Calculated properties

Q: What does r2SCAN meta-GGA give for the (010) face of monoclinic Li2S3Te (P21/c) (film thickness 17.0 Å) (remark: doubtful: it includes the strain energy of another functional's geometry)?
A: The surface energy is 0.4 J/m2.

Q: What does optPBE-vdW give for the (100) surface of Ga4P3Sb (I-42m) (11.2 Å film) (remark: doubtful: it includes the strain energy of another functional's geometry)?
A: The surface energy is 1.2 J/m2.

Q: What does BEEF-vdW give for the (100) face of orthorhombic CuIr2La2 (Immm) (film thickness 4.3 Å) (remark: doubtful: it includes the strain energy of another functional's geometry)?
A: The surface energy is 1.0 J/m2.

Q: What does HSEsol give for the (11-20) surface of ZnMoN2 (P63mc) (5.8 Å film) (remark: doubtful: it includes the strain energy of another functional's geometry)?
A: The surface energy is 2.9 J/m2.

Q: What does r2SCAN meta-GGA give for the (001) face of tetragonal K2O4U (I4/mmm) (film thickness 6.6 Å)?
A: The surface energy is 0.2 J/m2.

Task: estimate the HSE06 hybrid DFT result for the (100) face of orthorhombic Mg2S2SeZn (Cmc21) (film thickness 17.9 Å).
Answer: surface energy 0.6 J/m2

Q: What does r2SCAN meta-GGA give for the (110) face of L21 GeRu2Ti (film thickness 6.4 Å)?
A: The surface energy is 2.4 J/m2.

Task: estimate the r2SCAN meta-GGA result for the (100) face of tetragonal NSc3Si (P4/mbm) (film thickness 12.1 Å).
Answer: surface energy 1.4 J/m2

Task: estimate the r2SCAN meta-GGA result for the (110) face of tetragonal HfP3Y2 (I4/mmm) (film thickness 13.6 Å).
Answer: surface energy 0.7 J/m2

Task: estimate the r²SCAN+SOC result for the (100) face of monoclinic AuCl2K (C2/m) (film thickness 12.2 Å) (remark: doubtful: it includes the strain energy of another functional's geometry).
Answer: surface energy 0.1 J/m2

Task: estimate the HSE06 hybrid DFT result for the (010) face of monoclinic Mo2Nb3W (Cm) (film thickness 4.8 Å) (remark: doubtful: it includes the strain energy of another functional's geometry).
Answer: surface energy 3.3 J/m2

Task: estimate the PET-OMAD-S+D3(BJ) (machine-learned potential) result for the (100) face of tetragonal Hg5S2Te3 (I-4m2) (film thickness 6.7 Å) (remark: doubtful: the cell's symmetry or starting geometry may have kept it from a lower structure).
Answer: surface energy 0.4 J/m2

Task: estimate the MACE-MPA-0 (machine-learned potential) result for the (110) face of cubic FeGaMn2 (F-43m) (film thickness 4.0 Å).
Answer: surface energy 1.7 J/m2

Q: What does WC give for the (101) face of tetragonal Cu2PdY3 (P4/mmm) (film thickness 9.8 Å) (remark: doubtful: it includes the strain energy of another functional's geometry)?
A: The surface energy is 1.4 J/m2.

Task: estimate the r2SCAN meta-GGA result for the (010) face of orthorhombic CdS3Te2Zn4 (Imm2) (film thickness 6.1 Å).
Answer: surface energy 0.4 J/m2

Q: What does r2SCAN meta-GGA give for the (100) face of orthorhombic As2BaCaCd (Cmc21) (film thickness 4.4 Å)?
A: The surface energy is 0.8 J/m2.

Q: What does WC give for the (101) surface of Ta5W4Cu (P4/mmm) (12.6 Å film) (remark: doubtful: it includes the strain energy of another functional's geometry)?
A: The surface energy is 3.6 J/m2.

Task: estimate the HSE06 hybrid DFT result for the (101) face of cassiterite (O2Sn) (film thickness 10.7 Å).
Answer: surface energy 1.6 J/m2

Q: What does r2SCAN meta-GGA give for the (11-20) face of trigonal Ga4NP2Sb (P3m1) (film thickness 9.5 Å)?
A: The surface energy is 0.0 J/m2.

Task: estimate the r²SCAN+SOC result for the (010) face of monoclinic PbS2Sn (C2/m) (film thickness 4.1 Å) (remark: doubtful: it includes the strain energy of another functional's geometry).
Answer: surface energy 0.1 J/m2

Q: What does r²SCAN+rVV10 give for the (11-20) face of rhombohedral BaCoF6 (R-3m) (film thickness 7.3 Å)?
A: The surface energy is 0.4 J/m2.

Q: What does PET-MAD-S 1.6 (machine-learned potential) give for the (11-20) surface of In3AlAs2Sb2 (P3m1) (10.9 Å film)?
A: The surface energy is 0.4 J/m2.

Q: What does optB88-vdW give for the (110) face of monoclinic Rb2Te5 (C2/m) (film thickness 6.7 Å) (remark: doubtful: it includes the strain energy of another functional's geometry)?
A: The surface energy is 0.2 J/m2.

Task: estimate the HSE06 hybrid DFT result for the (0001) face of Ni3Sn-type Pt3U (film thickness 7.4 Å) (remark: doubtful: it includes the strain energy of another functional's geometry).
Answer: surface energy 1.1 J/m2

Q: What does r2SCAN meta-GGA give for the (100) face of tetragonal Co2PdSi2 (P4/mbm) (film thickness 9.9 Å) (remark: doubtful: the cells may be in different spin or electronic states, so their differences needn't come from the stated change)?
A: The surface energy is 2.3 J/m2.

Task: estimate the HSE06 hybrid DFT result for the (001) face of monoclinic AsPd2Te (P21/c) (film thickness 8.6 Å) (remark: doubtful: it includes the strain energy of another functional's geometry).
Answer: surface energy 0.7 J/m2

Q: What does optB88-vdW give for the (100) face of tetragonal AuPtW (P4/nmm) (film thickness 9.7 Å) (remark: doubtful: it includes the strain energy of another functional's geometry)?
A: The surface energy is 2.2 J/m2.

Task: estimate the GGA-PBEsol result for the (001) surface of K2HgCl4 (C2/m) (13.8 Å film).
Answer: surface energy 0.1 J/m2

Q: What does HSE06 hybrid DFT give for the (110) face of tetragonal PdTi5 (P4/mmm) (film thickness 8.2 Å) (remark: doubtful: it includes the strain energy of another functional's geometry)?
A: The surface energy is 1.8 J/m2.

Q: What does DFT-LDA give for the (110) face of cubic CuInSn (F-43m) (film thickness 8.9 Å) (remark: doubtful: it includes the strain energy of another functional's geometry)?
A: The surface energy is 0.9 J/m2.

Q: What does r²SCAN+SOC give for the (10-10) face of hexagonal CaCuIn (P-62m) (film thickness 6.4 Å) (remark: doubtful: it includes the strain energy of another functional's geometry)?
A: The surface energy is 0.9 J/m2.

Q: What does BEEF-vdW give for the (10-10) face of trigonal Ge2LaPt2Sc (P-3m1) (film thickness 15.1 Å) (remark: doubtful: it includes the strain energy of another functional's geometry)?
A: The surface energy is 1.5 J/m2.